Calculated properties

crystal, space group, functional, remark, m_e* [m_0]
tetragonal K5AgO2S, P4/mmm, r2SCAN meta-GGA, doubtful, 1.18
rhombohedral ordered Sr0.25Ba0.75S, R-3m, AM05, -, 0.44
monoclinic YAgSe2, P2/m, DFT-LDA, -, 0.37
KGeTaO5, C2/c, r2SCAN meta-GGA, -, 0.72
trigonal PbHgS2, P3m1, r2SCAN meta-GGA, -, 0.18
LiNbRhIn, F-43m, MS-B86bl, -, 0.33
Sr2Ta2O7, C2/m, DFT (PBEsol), -, 2.03
LaH2I, P-3m1, r2SCAN+D3(BJ), -, 1.03
La4Te3SeS2, Pm, rVV10, doubtful, 0.57
trigonal Mg2Cd4SeTe5, P3m1, DFT (PBEsol), -, 0.09
Cd2Si2PSb3, C2, LAK, -, 0.13
monoclinic ordered Al0.75Ga0.25Se0.5S0.5, Pm, rVV10, -, 0.43
monoclinic Pb3S2Se, C2/c, WC, doubtful, 0.12
tetragonal Fr2CsH3, I4/mmm, DFT-LDA, -, 0.38
Zr2PtNiGe2, R3m, r2SCAN meta-GGA, -, 1.31
ZrSn2S4Se2, Cm, HSE06+D3(BJ), -, 0.48